compound, space group, system, measured, functional, remark, result
Sr₂GaNbO₆, "Fm3̄m, cubic", -, -, GGA-PBEsol, doubtful, hole eff. mass (directional harmonic avg.) 1.180 m_e
Cd2SeS, P-4m2, "+2% uniaxial strain along [100], other dimensions held", -, GGA-PBEsol, -, hole eff. mass (directional harmonic avg.) 0.190 m_e; strain energy Es 2.257 meV atom⁻¹; axial stress under uniaxial loading (tensile positive) 1.641 GPa
21R-silicon carbide, "R3m, rhombohedral", biaxially strained by +1.5% in the (112̄0) plane, "unstrained SiC (α, P63mc): hole mass = 1 m_e (weighted average)", LDA, -, hole eff. mass (directional harmonic avg.) 0.661 m_e; mean biaxial stress (tension positive) 8.122 GPa
BaPbZr₂O₆, "Pmm2, orthorhombic", "[001], [100] shear strain component = +2.25%", -, GGA-PBE, doubtful, hole eff. mass (directional harmonic avg.) 1.757 m_e
ScInAl₂N₄, "Aem2, orthorhombic", -, -, GGA-PBE, -, hole eff. mass (directional harmonic avg.) 1.241 m_e; total-energy difference E − E(ordered I4̄) 3.863 meV atom⁻¹
Gd2ScAlO6, P4/mmm, -, -, GGA-PBE, doubtful, hole eff. mass (directional harmonic avg.) 0.829 m_e
WMoS4, Pm, "+1% biaxial strain in the (001) plane, other dimensions held", -, PBE+D3(BJ), -, hole eff. mass (directional harmonic avg.) 0.643 m_e; strain energy Es 2.920 meV atom⁻¹; mean biaxial stress (tension positive) 2.874 GPa
PbSi₅C₆, "P3m1, trigonal", -, -, r²SCAN, -, hole eff. mass (directional harmonic avg.) 0.619 m_e
GaAlO₃, "R32, rhombohedral", constrained to the InAlO₃ lattice, -, r²SCAN, doubtful, hole eff. mass (directional harmonic avg.) 1.721 m_e
SnSi₅C₆, "R3, rhombohedral", +1.6% biaxial (0001) strain at constant perpendicular cell length, -, GGA-PBEsol, -, hole eff. mass (directional harmonic avg.) 0.592 m_e; strain energy Es 9.440 meV atom⁻¹; mean biaxial stress (tension positive) 8.264 GPa
AlVO₄ (aluminum vanadate), "Cmmm, orthorhombic", -, -, rSCAN, -, hole eff. mass (directional harmonic avg.) 1.678 m_e
In₄GaP₅, "Imm2, orthorhombic", uniaxial strain ε = +1.5% along [001], -, GGA-PBE, -, hole eff. mass (directional harmonic avg.) 0.092 m_e; strain energy Es 1.099 meV atom⁻¹; axial stress under uniaxial loading (tensile positive) 0.940 GPa